DFT results

PBE+D3(BJ) predicts that cubic aluminum phosphide (+1.6% biaxial strain parallel to (001), zero out-of-plane strain) has a lowest optical phonon frequency at Γ (imaginary shown as negative) of 429.1 cm-1. PET-OMat-S (machine-learned potential) gives Fe2Nb3V3 (R3m) a lowest optical phonon frequency at Γ (imaginary shown as negative) of 143.2 cm-1. PET-OMAD-S (machine-learned potential) predicts that CdPbS3Sn (I4mm) has a lowest optical phonon frequency at Γ (imaginary shown as negative) of -27.76 cm-1. MACE-MPA-0+D3(BJ) (machine-learned potential) gives ordered TiNCl0.5Br0.5 (Pmm2) (biaxially strained by +1.5% in the (001) plane) a lowest optical phonon frequency at Γ (imaginary shown as negative) of 83.85 cm-1. PBEsol gives hexagonal diamond silicon (uniaxially strained by +2.4% along [0001]) a lowest optical phonon frequency at Γ (imaginary shown as negative) of 104.0 cm-1. PBEsol gives anatase-type zirconia (uniaxially strained by +1% along [001]) a lowest optical phonon frequency at Γ (imaginary shown as negative) of 122.9 cm-1, an average high-frequency dielectric constant of 4.473, a zero-frequency electronic refractive index (directional average) of 2.115 and a Δn (ne − no) of -0.048. Measurements on unstrained ZrO2 (phase not stated) find a refractive index of 2.2 (mean index) and a size of the birefringence of 0.07. Measurements on unstrained ZrO2 (tetragonal, P42/nmc) find an electronic permittivity of 4.9 (orientation average). non-SCC DFTB (tight binding) gives w-boron nitride (P6_3mc) (-3% biaxial strain parallel to (10-10), zero out-of-plane strain) a lowest optical phonon frequency at Γ (imaginary shown as negative) of 480.4 cm-1. PBEsol gives Al2CoRh (Fm-3m) a lowest optical phonon frequency at Γ (imaginary shown as negative) of 217.4 cm-1. PET-OMat-S (machine-learned potential) predicts that Ga2Pt2Y (I4/mmm) has a lowest optical phonon frequency at Γ (imaginary shown as negative) of 80.11 cm-1. PET-OMAD-S (machine-learned potential) predicts that ordered Ta0.5Nb0.5Sb (Pc) has a lowest optical phonon frequency at Γ (imaginary shown as negative) of 70.05 cm-1. PBE gives Ga5AlN6 (P3m1) (-3.6% biaxial strain in the (10-10) plane, other dimensions held) a lowest optical phonon frequency at Γ (imaginary shown as negative) of 75.34 cm-1, an average high-frequency dielectric constant of 5.403 and a zero-frequency electronic refractive index (directional average) of 2.324. SevenNet-0 (machine-learned potential) gives C2SiTa (P6_3mc) a lowest optical phonon frequency at Γ (imaginary shown as negative) of 55.78 cm-1. PBEsol predicts that wurtzite GaN (P63mc) (+3% biaxial strain in the (11-20) plane) has a lowest optical phonon frequency at Γ (imaginary shown as negative) of 134.9 cm-1. PET-MAD-S 1.6 (machine-learned potential) gives ordered PbS0.5Se0.5 (R-3m) (biaxially strained by +1% in the (0001) plane) a lowest optical phonon frequency at Γ (imaginary shown as negative) of 45.03 cm-1. PET-OMAD-S+D3(BJ) (machine-learned potential) gives beta-indium monoselenide a lowest optical phonon frequency at Γ (imaginary shown as negative) of 14.30 cm-1. PET-OMAD-S (machine-learned potential) predicts that ScInO3 (R3c) (-1.5% biaxial strain in the (0001) plane) has a lowest optical phonon frequency at Γ (imaginary shown as negative) of 140.6 cm-1. SevenNet-0 (machine-learned potential) predicts that ordered SnGe0.5Si1.5N4 (Pm) has a lowest optical phonon frequency at Γ (imaginary shown as negative) of 82.76 cm-1. PBEsol predicts that Zn2SSe (R3m) has a lowest optical phonon frequency at Γ (imaginary shown as negative) of 60.86 cm-1, an average high-frequency dielectric constant of 6.717 and a zero-frequency electronic refractive index (directional average) of 2.592. PBE predicts that O6PbSrTi2 (P4/mmm) has a lowest optical phonon frequency at Γ (imaginary shown as negative) of -162.2 cm-1, an average high-frequency dielectric constant of 7.327 and a zero-frequency electronic refractive index (directional average) of 2.707. When Pb0.5Sr0.5TiO3 (alloy) is measured, the refractive index is 2.27 (film, at 532 nm). LDA gives CGe2Pb (P3m1) a lowest optical phonon frequency at Γ (imaginary shown as negative) of 39.75 cm-1. r²SCAN+rVV10 gives lanthanum disilicate (Fd-3m) (uniaxially strained by -0.8% along [001]) a lowest optical phonon frequency at Γ (imaginary shown as negative) of 42.73 cm-1. PET-MAD-S 1.6 (machine-learned potential) gives ordered Ag2Sb0.5As0.5 (P4mm) a lowest optical phonon frequency at Γ (imaginary shown as negative) of 37.35 cm-1. PET-OMat-S (machine-learned potential) gives Hg3S2Se (I-4m2) a lowest optical phonon frequency at Γ (imaginary shown as negative) of 23.66 cm-1. PBE gives Hf2Au (I4/mmm) (+1.5% biaxial strain in the (001) plane) a lowest optical phonon frequency at Γ (imaginary shown as negative) of 74.22 cm-1. rev-vdW-DF2 gives ordered W0.5Mo0.5Te2 (P-6m2) (biaxially strained by +1% in the (0001) plane) a lowest optical phonon frequency at Γ (imaginary shown as negative) of 24.41 cm-1. SevenNet-l3i5+D3(BJ) (machine-learned potential) predicts that BaOSSr (R3m) has a lowest optical phonon frequency at Γ (imaginary shown as negative) of 83.14 cm-1. MACE-MPA-0 (machine-learned potential) gives ordered Al0.5In0.5GaO3 (R3) a lowest optical phonon frequency at Γ (imaginary shown as negative) of 142.9 cm-1. PBE gives AgSn3 (Pm-3m) a lowest optical phonon frequency at Γ (imaginary shown as negative) of 27.38 cm-1. PET-MAD-S 1.6 (machine-learned potential) gives Al2GaLaSb4 (Cm) a lowest optical phonon frequency at Γ (imaginary shown as negative) of 41.04 cm-1. PET-MAD-S 1.6+D3(BJ) (machine-learned potential) predicts that Cl2InN2V (Cm) has a lowest optical phonon frequency at Γ (imaginary shown as negative) of 82.46 cm-1. MACE-MPA-0 (machine-learned potential) gives Co3Cu2 (Immm) a lowest optical phonon frequency at Γ (imaginary shown as negative) of 100.6 cm-1. PBE gives AlVZn2 (P4/mmm) (-3% biaxial strain parallel to (100), zero out-of-plane strain) a lowest optical phonon frequency at Γ (imaginary shown as negative) of 178.3 cm-1.